DFT results

Formula; Symmetry; Functional; Result
trigonal BiTiTaO6; P-31c; r2SCAN meta-GGA; bulk modulus K 155 GPa
orthorhombic LaMgTe2; Amm2; HSE06 hybrid DFT; largest absolute integrated magnetization in any La atomic sphere 0.10 μB
MnRhP2; Pmc21; r2SCAN meta-GGA; "elastic stiffness C44 108 GPa; elastic stiffness C55 105 GPa; elastic stiffness C66 83.7 GPa"
monoclinic Li3MnPtO6; C2; r2SCAN meta-GGA; "mean net atomic charge of Li from Bader analysis 0.91 e; mean net atomic charge of Mn from Bader analysis 1.97 e; mean net atomic charge of Pt from Bader analysis 1.73 e; mean net atomic charge of O from Bader analysis -1.07 e"
tetragonal hafnium silicon telluride; P4/nmm; r2SCAN+rVV10; "tellurium electric field gradient (Vzz) -2.16 ×10²¹ V/m²; EFG asymmetry parameter η at the Te site 0.00"
V2Cr13; P-1; r2SCAN meta-GGA; DOS at EF 0.51 per eV per atom
CeAl2; Fd-3m; r2SCAN meta-GGA; "bare plasma frequency ωpl 3.31 eV; root mean square (RMS) electron velocity on the Fermi surface 2.97 ×10⁵ m/s; ρ·λ 16.5 ×10⁻¹⁶ Ω m²; spin polarisation of the current -34 %"
monoclinic InIBr; C2; r2SCAN+rVV10; computed SOC-corrected minimum direct gap 2.51 eV